DFT results

Task: estimate the r²SCAN result for Mg4In2O6(O2) in P-1.
Answer: volume per atom 11 Å3/atom

Q: What does r2SCAN+rVV10 give for Sc4C3 in I-43d?
A: The volume per atom is 13 Å3/atom.

Task: estimate the r²SCAN result for B2 PdAl in Pm-3m.
Answer: volume per atom 14 Å3/atom

Task: estimate the r2SCAN+rVV10 result for LaGa2P3 in P3m1 (no spin).
Answer: volume per atom 23 Å3/atom